DFT results

bare Mo(110) surface, reaction C3H7Si* → C3H7* + Si* at a full inhibitor layer of trichloro(propyl)silane (bound by Si(nPr)Cl3 → SiC3H7* + 3 Cl*; 2.0 per nm²), simulation cell cross-section 1.54 nm² / rev-vdW-DF2//r²SCAN+rVV10 (remark: r2SCAN+rVV10 missed its lab check on layers' densities and losses; other bonds change too; the products may lie far above their lowest places) / ΔE_r (products adsorbed on the surface): 1.33 eV
reaction Mo((CH3)3CN)(N(CH3)2)* → Mo(N(CH3)2)* + (CH3)3CN* on Mo/N-terminated β-Mo2N(001) / r²SCAN+rVV10//rev-vdW-DF2 (remark: the same calculation in rev-vdW-DF2 missed its lab check; the program warned about an electronic state; a much lower path may exist; an earlier saddle may be higher) / activation barrier relative to the adsorbed reactant: 1.66 eV
a-MoO3 with 4.1 OH/nm² (Mo native oxide model), tricarbonyl(trimethylenemethane)ruthenium adsorbed on a full inhibitor layer of 3-hexyne (bound by hexyne + H* → C6H11*; 2.7 per nm²), less one molecule per cell,, at a gas pressure of 10 Pa, in a 1.46 nm² simulation cell / transition-state theory on optB88-vdW//r²SCAN+rVV10 (remark: not checked against measurements; one patch of a glass that a learned potential made; with estimated vibrations) / log10 of the fractional coverage of physisorbed or chemisorbed intact molecules in equilibrium with the gas at 250 °C, not counting reactions: -4.3
the reactant complex of the gas-phase silylation AlF3 + Si2H6 → Al(SiH3)F2 + SiH3F, singlet / ωB97X-D3(BJ) / entropy with respect to the infinitely separated reactants (298 K, 1 bar): -133.6 J/(mol K) / internuclear distance R(Al–H) of the additional bond between the two reactant fragments: 1.84 angstrom / Mayer bond order (MBO) of the additional Al–H bond linking the reactants: 0.27 / overall charge on the first reactant's atoms by Hirshfeld (stockholder) partitioning: -0.21 e